Simulation summary

rhombohedral CaMgSc4S8 in R3m
functional: r²SCAN
remark: signs depend on the cell's orientation
d15 coefficient: -10.9 pC/N
d22 coefficient: 4.0 pC/N
d31 coefficient: -4.2 pC/N
d33 coefficient: 9.1 pC/N

orthorhombic BaSrMgAs2 in Cmc2_1
functional: r2SCAN+rVV10 and r2SCAN
remark: signs depend on the cell's orientation
d15 coefficient: -1.3 pC/N
d24 coefficient: -21.3 pC/N
d31 coefficient: -0.3 pC/N
d32 coefficient: -9.1 pC/N
d33 coefficient: 7.6 pC/N

hexagonal BaCa2In6O12 in P-6
functional: r²SCAN
remark: signs depend on the cell's orientation
d11 coefficient: -0.4 pC/N
d22 coefficient: 2.0 pC/N

Cd3BeSe4 in P-43m
functional: r2SCAN+rVV10 and r2SCAN
remark: signs depend on the cell's orientation
d14 coefficient: 5.7 pC/N

orthorhombic BaCa2WN4 in Pmn2_1
functional: r²SCAN
remark: signs depend on the cell's orientation
d15 coefficient: 5.2 pC/N
d24 coefficient: 13.5 pC/N
d31 coefficient: 16.0 pC/N
d32 coefficient: -0.7 pC/N
d33 coefficient: -17.9 pC/N

cubic ordered Mg0.75Cd0.25S in P-43m
functional: r²SCAN
remark: signs depend on the cell's orientation
d14 coefficient: 10.0 pC/N

ZnNi2WO6 in R3
functional: r2SCAN+U and HSE06
remark: signs depend on the cell's orientation
d11 coefficient: 7.1 pC/N
d14 coefficient: -19.4 pC/N
d15 coefficient: -44.3 pC/N
d22 coefficient: -8.2 pC/N
d31 coefficient: -6.2 pC/N
d33 coefficient: -11.7 pC/N

cubic RhAsSe in P2_13
functional: r²SCAN
remark: signs depend on the cell's orientation
d14 coefficient: 2.1 pC/N

Ba2SmInSe5 in Cmc21
functional: r2SCAN+rVV10 and r2SCAN
remark: signs depend on the cell's orientation
d15 coefficient: 1.3 pC/N
d24 coefficient: 7.2 pC/N
d31 coefficient: -0.8 pC/N
d32 coefficient: 6.8 pC/N
d33 coefficient: -2.9 pC/N

Cu2ZnIn2S5 in Cm
functional: r²SCAN
remark: signs depend on the cell's orientation
d31 coefficient: 1.7 pC/N
d32 coefficient: -1.7 pC/N
d33 coefficient: 0.1 pC/N
d35 coefficient: 2.1 pC/N

trigonal ordered W0.25Mo0.75Se0.5S1.5 in P3m1
functional: r2SCAN+rVV10 and r2SCAN
remark: signs depend on the cell's orientation
d15 coefficient: -0.1 pC/N
d22 coefficient: 0.3 pC/N
d31 coefficient: 0.0 pC/N
d33 coefficient: -0.1 pC/N

triclinic MgHfV2O6 in P1
functional: r2SCAN+U and HSE06
remark: signs depend on the cell's orientation
d21 coefficient: 1.2 pC/N
d22 coefficient: -1.3 pC/N
d23 coefficient: 0.3 pC/N
d24 coefficient: 4.0 pC/N
d25 coefficient: -1.5 pC/N
d26 coefficient: 2.4 pC/N

TiV7O12 in P1
functional: r2SCAN+U and HSE06
remark: signs depend on the cell's orientation
d11 coefficient: 1.6 pC/N
d12 coefficient: -1.8 pC/N
d13 coefficient: 0.8 pC/N
d14 coefficient: -1.0 pC/N
d15 coefficient: 2.9 pC/N
d16 coefficient: -5.1 pC/N

tetragonal YAgS2 in P-42_1m
functional: r²SCAN
remark: signs depend on the cell's orientation
d14 coefficient: 3.2 pC/N
d36 coefficient: -6.2 pC/N

wurtzite lithium iodide
functional: r2SCAN+rVV10 and r2SCAN
remark: signs depend on the cell's orientation
d15 coefficient: -17.7 pC/N
d31 coefficient: -7.3 pC/N
d33 coefficient: 14.2 pC/N

tetragonal Ga2SnTe in I-42d
functional: r2SCAN+rVV10 and r2SCAN
remark: signs depend on the cell's orientation
d14 coefficient: 10.9 pC/N
d36 coefficient: 10.4 pC/N

monoclinic Mg3TeSe2 in Cc
functional: r2SCAN+rVV10 and r2SCAN
remark: signs depend on the cell's orientation
d31 coefficient: 2.6 pC/N
d32 coefficient: 2.6 pC/N
d33 coefficient: -5.2 pC/N
d35 coefficient: -0.2 pC/N

monoclinic NH4V(NH3)O(PO4) in P2_1
functional: r2SCAN+U+rVV10 and HSE06
remark: signs depend on the cell's orientation
d34 coefficient: 6.4 pC/N
d36 coefficient: -2.8 pC/N

monoclinic KLaGeSe4 in P2_1
functional: r2SCAN+rVV10 and r2SCAN
remark: signs depend on the cell's orientation
d14 coefficient: 0.6 pC/N
d16 coefficient: -1.1 pC/N
d21 coefficient: 0.9 pC/N
d22 coefficient: 12.2 pC/N
d23 coefficient: -6.1 pC/N
d25 coefficient: 0.6 pC/N

La2SeSF2 in P4mm
functional: r²SCAN
remark: signs depend on the cell's orientation
d15 coefficient: 5.9 pC/N
d31 coefficient: 3.1 pC/N
d33 coefficient: -7.6 pC/N

orthorhombic BaVOF4 in Fdd2
functional: r2SCAN+U and HSE06
remark: signs depend on the cell's orientation
d15 coefficient: 12.6 pC/N
d24 coefficient: -9.7 pC/N
d31 coefficient: 3.6 pC/N
d32 coefficient: -5.2 pC/N
d33 coefficient: 7.6 pC/N

tetragonal CuAl3As2Se2 in P-4m2
functional: r²SCAN
remark: signs depend on the cell's orientation
d15 coefficient: -0.2 pC/N
d31 coefficient: -0.1 pC/N

tetragonal ordered Cu2Cd0.5Zn0.5SnS4 in P-42m
functional: r²SCAN
remark: signs depend on the cell's orientation
d14 coefficient: 7.1 pC/N
d36 coefficient: 3.1 pC/N

monoclinic Al4(P2S6)3 in C2
functional: r2SCAN+rVV10 and r2SCAN
remark: signs depend on the cell's orientation
d34 coefficient: 1.0 pC/N
d36 coefficient: -0.1 pC/N

berlinite (aluminum phosphate)
functional: r²SCAN
remark: signs depend on the cell's orientation
d11 coefficient: 3.1 pC/N
d14 coefficient: -1.1 pC/N
measured: piezoelectric coefficient d14 1.3 pC/N (berlinite, single crystal)

Ag3In2GaSe6 in C2
functional: r2SCAN+rVV10 and r2SCAN
remark: signs depend on the cell's orientation
d34 coefficient: 20.5 pC/N
d36 coefficient: 0.0 pC/N

BaSrCu2O4 in Amm2
functional: r2SCAN and HSE06
remark: signs depend on the cell's orientation
d15 coefficient: 2.5 pC/N
d24 coefficient: -31.0 pC/N
d31 coefficient: -0.8 pC/N
d32 coefficient: 2.0 pC/N
d33 coefficient: -1.3 pC/N

triclinic V2MoSiO6 in P1
functional: r2SCAN+U and HSE06
remark: signs depend on the cell's orientation
d31 coefficient: 0.2 pC/N
d32 coefficient: -0.2 pC/N
d33 coefficient: 1.3 pC/N
d34 coefficient: 0.5 pC/N
d35 coefficient: 0.3 pC/N
d36 coefficient: 1.0 pC/N

hexagonal SrGaSbO in P6_3mc
functional: r²SCAN
remark: signs depend on the cell's orientation
d15 coefficient: 16.0 pC/N
d31 coefficient: 0.2 pC/N
d33 coefficient: 3.3 pC/N

triclinic CaCo3(CO3)4 in P1
functional: r2SCAN+U and HSE06
remark: signs depend on the cell's orientation
d21 coefficient: -0.5 pC/N
d22 coefficient: 2.8 pC/N
d23 coefficient: -1.9 pC/N
d24 coefficient: -10.7 pC/N
d25 coefficient: 9.3 pC/N
d26 coefficient: 7.2 pC/N

KFe(HPO3)2 in P63mc
functional: r2SCAN+U and HSE06
remark: signs depend on the cell's orientation
d15 coefficient: 15.9 pC/N
d31 coefficient: -0.5 pC/N
d33 coefficient: 8.4 pC/N

tetragonal Cu4ZrSe4 in I-42m
functional: r²SCAN
remark: signs depend on the cell's orientation
d14 coefficient: -0.4 pC/N
d36 coefficient: -2.5 pC/N